Computed values

1. Cd5STe4(11-20) slab (R3m, rhombohedral), t_film = 9.0 Å: r2SCAN meta-GGA VBM depth below vacuum 5.7 eV
2. CoCu8(1 1 0) slab (I4/mmm, tetragonal), t_film = 10.6 Å: HSE06 hybrid DFT (remark: doubtful: it includes the strain energy of another functional's geometry) surface energy per unit area 1.4 J/m2
3. TiNb2Mo3(1 1 0) slab (P4/mmm, tetragonal), t_film = 4.5 Å: HSE06 hybrid DFT density of states within about 0.2 eV of the Fermi energy 0.962 states/eV per atom
4. Hf2SnS3Se3 (P3m1), neutral S vacancy (site 2 of 3), 63-atom cell, from the pure elements: rVV10 defect formation energy 1.7 eV
5. Cu2PdCo4Pt (P4/mmm): DFT-LDA theoretical electronic band gap 0.0 eV
6. BaSrCu2Si2 (P-3m1, trigonal): PET-OMAD-S (machine-learned potential) lowest optical phonon frequency at Γ (imaginary shown as negative) 64.38 1/cm
7. Zr4AlC2Sb (P-6m2, hexagonal), neutral antisite Al on the Sb sublattice, 32-atom host supercell: DFT (PBEsol) density of states within about 0.4 eV of the Fermi energy 0.380 states/eV per atom
8. KHSe3 (P-1), (100) surface, 12.6 Å film: BEEF-vdW CBM depth below vacuum 3.9 eV